Calculated properties

With HSE06 with r2SCAN's spin-orbit shift, we obtain for the 2D heterostructure LaOI/MoTe₂ a theoretical lower sheet's gap of 1.37 eV and a theoretical upper sheet's gap of 4.50 eV. With r2SCAN, we obtain for PtSi on AlGaAs2(110) an interface energy of 0.811 J/m².